First-principles data

NaCuS (P4/nmm) | optB88-vdW | net magnetic moment μ 0.00 μB/atom
RbMgP (P4/nmm) | r²SCAN+rVV10 | average volume per atom 26.3 Å^3/atom
Lu2AgTaO6 (R3) | r²SCANh | formation energy per atom -3.06 eV atom⁻¹
Sb4H3Cl9 (Pm) | r²SCAN+D4 | theoretical electronic band gap 3.21 eV